Simulation summary

Task: estimate the PBEsol result for CoNiSc6 (space group No. 65).
Answer: density 4.134 g/cm³ and mean distance to the nearest neighbour 2.792 Å

Task: estimate the PBEsol result for B2Fe5Ga (space group No. 140).
Answer: density 7.748 g/cm³, mean distance to the nearest neighbour 2.114 Å, lattice constant a 5.538 Å, lattice constant c 10.36 Å and mean distance from the Ga site to its 10 nearest neighbours 2.442 Å

Q: What does rev-vdW-DF2 give for HfMo2S4Se4Zr (space group No. 12)?
A: The density is 6.037 g/cm³, the mean distance to the nearest neighbour is 2.539 Å, the lattice constant a is 24.48 Å, the lattice constant b is 3.453 Å, the lattice constant c is 6.067 Å and the β of the conventional cell is 103.7 °.

Q: What does r2SCAN give for CuNi2Ti5 (space group No. 131)?
A: The density is 6.111 g/cm³, the mean distance to the nearest neighbour is 2.632 Å, the lattice constant a is 6.131 Å and the lattice constant c is 6.075 Å.

Task: estimate the PBEsol result for Ge2MnRuSc (space group No. 119).
Answer: density 7.199 g/cm³, mean distance to the nearest neighbour 2.530 Å, lattice constant a 3.900 Å, lattice constant c 10.50 Å and mean distance from the Sc site to its 16 nearest neighbours 3.140 Å

Task: estimate the HSE06+D3 result for C14H18Cu2Cl4N2 (space group No. 12).
Answer: density 1.795 g/cm³, mean distance to the nearest neighbour 1.280 Å, lattice constant a 17.33 Å, lattice constant b 6.797 Å, lattice constant c 8.150 Å and β of the conventional cell 111.3 °

Q: What does r2SCAN give for CdPbS4Tl2 (space group No. 132)?
A: The density is 7.017 g/cm³, the mean distance to the nearest neighbour is 2.778 Å, the lattice constant a is 7.697 Å and the lattice constant c is 6.843 Å.

Q: What does r2SCAN give for Hg4S3Se (space group No. 65)?
A: The density is 9.307 g/cm³, the mean distance to the nearest neighbour is 2.776 Å, the lattice constant a is 7.901 Å, the lattice constant b is 11.17 Å, the lattice constant c is 3.952 Å and the mean distance from the Hg site to its 6 nearest neighbours is 2.794 Å.

Task: estimate the r2SCAN result for Al3MoRh2 (space group No. 123).
Answer: density 7.655 g/cm³, mean distance to the nearest neighbour 2.595 Å, lattice constant a 2.955 Å, lattice constant c 9.504 Å and mean distance from the Mo site to its 8 nearest neighbours 2.732 Å

Q: What does r2SCAN give for Ca3O5Sn (space group No. 140)?
A: The density is 4.208 g/cm³, the mean distance to the nearest neighbour is 2.140 Å, the lattice constant a is 6.524 Å, the lattice constant c is 11.83 Å and the mean distance from the Sn site to its 4 nearest neighbours is 1.932 Å.

Q: What does r2SCAN give for Ag6Au2P (space group No. 71)?
A: The density is 11.51 g/cm³, the mean distance to the nearest neighbour is 2.845 Å, the lattice constant a is 2.845 Å, the lattice constant b is 8.636 Å, the lattice constant c is 12.60 Å and the mean distance from the P site to its 12 nearest neighbours is 2.888 Å.

Q: What does r2SCAN give for MoRh5RuTa (space group No. 25)?
A: The density is 12.97 g/cm³, the mean distance to the nearest neighbour is 2.687 Å, the lattice constant a is 3.834 Å, the lattice constant b is 3.881 Å, the lattice constant c is 7.680 Å and the mean distance from the Rh site to its 12 nearest neighbours is 2.725 Å.

Q: What does r2SCAN give for Ag2LaO2SbSe2 (space group No. 99)?
A: The density is 7.221 g/cm³, the mean distance to the nearest neighbour is 2.521 Å, the lattice constant a is 4.013 Å, the lattice constant c is 9.514 Å and the mean distance from the Sb site to its 4 nearest neighbours is 2.261 Å.

Q: What does HSE06 give for monoclinic Cu2S3Si?
A: The density is 3.925 g/cm³, the mean distance to the nearest neighbour is 2.173 Å, the lattice constant a is 6.338 Å, the lattice constant b is 11.21 Å, the lattice constant c is 6.285 Å and the β of the conventional cell is 107.8 °.
In the lab, it shows a density of 3.63 g/cm³ (low-temperature) and a = 5.29, c = 10.156 Å (low-temperature form, 298 K, on the paper's own axes).

Task: estimate the r2SCAN+rVV10 result for Br6CdGe2 (space group No. 162).
Answer: density 4.670 g/cm³, mean distance to the nearest neighbour 2.797 Å, lattice constant a 6.921 Å, lattice constant c 6.318 Å and mean distance from the Ge site to its 6 nearest neighbours 2.814 Å

Q: What does r2SCAN give for AsCr2IrO8 (space group No. 65) (remark: doubtful)?
A: The density is 6.994 g/cm³, the mean distance to the nearest neighbour is 1.882 Å, the lattice constant a is 6.260 Å, the lattice constant b is 6.354 Å, the lattice constant c is 5.958 Å and the mean distance from the As site to its 6 nearest neighbours is 1.850 Å.

Q: What does r2SCAN give for Mg2PbGeO4 (space group Cm)?
A: The density is 6.146 g/cm³, the mean distance to the nearest neighbour is 2.041 Å, the lattice constant a is 4.427 Å, the lattice constant b is 4.333 Å, the lattice constant c is 11.06 Å and the β of the conventional cell is 90.75 °.

Q: What does r2SCAN give for C2HfSi (space group No. 160)?
A: The density is 7.321 g/cm³, the mean distance to the nearest neighbour is 1.981 Å, the lattice constant a is 3.301 Å, the lattice constant c is 66.51 Å and the mean distance from the Hf site to its 4 nearest neighbours is 2.120 Å.

Q: What does r2SCAN give for Cu4In2Ni5Sb (space group No. 156)?
A: The density is 9.389 g/cm³, the mean distance to the nearest neighbour is 2.548 Å, the lattice constant a is 4.215 Å, the lattice constant c is 10.33 Å and the mean distance from the In site to its first shell of neighbours is 2.688 Å.

Task: estimate the r2SCAN result for CuInSn (space group No. 119).
Answer: density 7.715 g/cm³ and mean distance to the nearest neighbour 2.749 Å

Q: What does PBEsol give for Mg3Se5TeZn3 (space group No. 156)?
A: The density is 4.342 g/cm³, the mean distance to the nearest neighbour is 2.496 Å, the lattice constant a is 4.143 Å, the lattice constant c is 20.36 Å and the mean distance from the Zn site to its 4 nearest neighbours is 2.509 Å.

Task: estimate the PBEsol result for Co2NiPt2 (space group No. 44).
Answer: density 15.08 g/cm³, mean distance to the nearest neighbour 2.456 Å, lattice constant a 2.634 Å, lattice constant b 3.561 Å, lattice constant c 13.31 Å and mean distance from the Ni site to its 12 nearest neighbours 2.583 Å

Task: estimate the PBEsol result for FeMn2Te4 (space group No. 12).
Answer: density 7.727 g/cm³, mean distance to the nearest neighbour 2.619 Å, lattice constant a 12.81 Å, lattice constant b 3.959 Å, lattice constant c 6.687 Å and β of the conventional cell 121.0 °

Task: estimate the PBEsol result for RhW (space group No. 38).
Answer: density 16.34 g/cm³, mean distance to the nearest neighbour 2.677 Å, lattice constant a 2.732 Å, lattice constant b 13.45 Å, lattice constant c 4.757 Å and mean distance from the W site to its first shell of neighbours 2.730 Å

Task: estimate the r2SCAN result for AgCo2Ge4 (space group No. 166).
Answer: density 7.850 g/cm³, mean distance to the nearest neighbour 2.420 Å, lattice constant a 3.832 Å, lattice constant c 25.76 Å and mean distance from the Ge site to its first shell of neighbours 2.650 Å

Q: What does r2SCAN give for O6PbSnSr2 (space group No. 12)?
A: The density is 7.027 g/cm³, the mean distance to the nearest neighbour is 2.161 Å, the lattice constant a is 10.08 Å, the lattice constant b is 5.829 Å, the lattice constant c is 5.891 Å and the β of the conventional cell is 125.4 °.

Task: estimate the r2SCAN result for GeNiV (space group No. 129).
Answer: density 7.817 g/cm³, mean distance to the nearest neighbour 2.400 Å, lattice constant a 3.512 Å, lattice constant c 6.279 Å and mean distance from the V site to its 13 nearest neighbours 2.801 Å

Q: What does PBEsol give for PuSb (space group Fm-3m)?
A: The density is 10.41 g/cm³, the mean distance to the nearest neighbour is 3.078 Å, the lattice constant a is 6.157 Å and the shortest distance from Pu to another atom is 3.078 Å.
When PuSb (Fm-3m) is measured, the density is 9.86 g/cm³ (fcc) and a = 6.237 Å (NaCl type).

Task: estimate the r2SCAN result for Ag2Au7In2 (space group No. 12) (+1% [001] uniaxial strain).
Answer: density 14.25 g/cm³ and mean distance to the nearest neighbour 2.774 Å

Task: estimate the r2SCAN+rVV10 result for Hf3Se8Zr (space group No. 166).
Answer: density 6.701 g/cm³, mean distance to the nearest neighbour 2.669 Å, lattice constant a 7.524 Å, lattice constant c 19.09 Å and mean distance from the Hf site to its 6 nearest neighbours 2.667 Å

Task: estimate the r2SCAN result for Nb5Se4 (space group I4/m).
Answer: density 7.602 g/cm³, mean distance to the nearest neighbour 2.640 Å, lattice constant a 9.937 Å, lattice constant c 3.453 Å and mean distance from the Nb site to its first shell of neighbours 2.839 Å
Experimentally, Nb5Se4 (I4/m) has a = 9.871, c = 3.453 Å (Ti5Te4 type).

Task: estimate the r2SCAN+rVV10 result for Al4CCl6O (space group No. 160).
Answer: density 1.877 g/cm³, mean distance to the nearest neighbour 1.946 Å, lattice constant a 12.39 Å, lattice constant c 6.960 Å and mean distance from the Al site to its first shell of neighbours 2.235 Å